Cr2C (dichromium carbide) (Pnnm, no. 58) by r2SCAN -> mean atomic volume 10.6 A^3/atom
ReRuOsB6 (Ama2, no. 40) by HSE06 -> magnetic moment per atom 0.00 μB per atom